Simulation summary

## CdO (space group Fm-3m), neutral Cd vacancy, 32-atom cell
PBE results
mean outward shift of the defect site's first shell of neighbours: 0.177 Å
largest shift of a host atom: 0.177 Å

## AlGa3In2N6 (space group P3m1, trigonal), neutral N-site vacancy (site 2 of 6), calculated in a cell of 36 atoms
PBE results
mean outward shift of the defect site's first shell of neighbours: -0.014 Å
largest shift of a host atom: 0.301 Å

## InGaSb2 (space group P3m1), neutral Sb-on-In antisite, 36-atom cell
PBEsol results
mean outward shift of the defect site's first shell of neighbours: 0.120 Å
largest shift of a host atom: 0.164 Å

## GeN8Si4Sn (space group Pm, monoclinic), neutral Ge antisite on the Si site (site 2 of 4), calculated in a cell of 28 atoms
PBE results
mean outward shift of the defect site's first shell of neighbours: 0.082 Å
largest shift of a host atom: 0.090 Å

## CoFe (space group P4/mmm, tetragonal), neutral Fe antisite on the Co site, (001)-oriented, in-plane biaxial strain of -3.6%, supercell size 32 atoms
PBEsol results
mean outward shift of the defect site's first shell of neighbours: 0.001 Å
largest shift of a host atom: 0.008 Å

## MoS3TeW (space group P3m1, trigonal), neutral S antisite on the Mo site (site 1 of 2), calculated in a cell of 36 atoms
PBE+D3(BJ) results
mean outward shift of the defect site's first shell of neighbours: 0.076 Å
largest shift of a host atom: 0.224 Å

## AlGa4N4P (space group R3m, rhombohedral), neutral N-site vacancy (site 2 of 4), calculated in a cell of 30 atoms
PBEsol results
mean outward shift of the defect site's first shell of neighbours: -0.089 Å
largest shift of a host atom: 0.150 Å

## zinc diselenite (space group Pbcn, orthorhombic), neutral Se-site vacancy, calculated in a cell of 32 atoms
PBEsol results
mean outward shift of the defect site's first shell of neighbours: 0.344 Å
largest shift of a host atom: 1.255 Å

## C4Si3Ta (space group Cm, monoclinic), neutral Si-site vacancy (site 3 of 3), calculated in a cell of 24 atoms
r2SCAN results
remark: doubtful: a label or description may not fit the structure that was computed
mean outward shift of the defect site's first shell of neighbours: -0.066 Å

## Ge3SSeTe (space group P3m1, trigonal), neutral Ge antisite on the S site, calculated in a cell of 24 atoms
PBEsol results
mean outward shift of the defect site's first shell of neighbours: -0.040 Å
largest shift of a host atom: 0.085 Å

## GeO6SnZn2 (space group R3, rhombohedral), neutral Zn-site vacancy (site 2 of 2), calculated in a cell of 40 atoms
PBEsol results
mean outward shift of the defect site's first shell of neighbours: 0.113 Å
largest shift of a host atom: 0.192 Å

## HfWO5 (space group Pmma), neutral W-on-Hf antisite, 28-atom cell
PBEsol results
mean outward shift of the defect site's first shell of neighbours: -0.118 Å
largest shift of a host atom: 0.168 Å

## IrO4Ti (space group Cmmm, orthorhombic), neutral O-site vacancy (next to 1 Ir and 2 Ti), calculated in a cell of 24 atoms
LDA results
mean outward shift of the defect site's first shell of neighbours: -0.051 Å
largest shift of a host atom: 0.485 Å

## CdLiPt3Zn3 (space group P-4m2, tetragonal), neutral Zn-site vacancy (next to 2 Cd, 2 Li, 6 Pt and 2 Zn), calculated in a cell of 32 atoms
PBEsol results
mean outward shift of the defect site's first shell of neighbours: -0.036 Å
largest shift of a host atom: 0.239 Å

## HfO8Ti2V (space group Pm, monoclinic), neutral O-site vacancy (site 6 of 8), calculated in a cell of 24 atoms
r2SCAN results
mean outward shift of the defect site's first shell of neighbours: -0.007 Å
largest shift of a host atom: 0.211 Å

## wurtzite cadmium(II) selenide, neutral Cd-site vacancy, calculated in a cell of 36 atoms
r2SCAN results
mean outward shift of the defect site's first shell of neighbours: -0.142 Å
largest shift of a host atom: 0.211 Å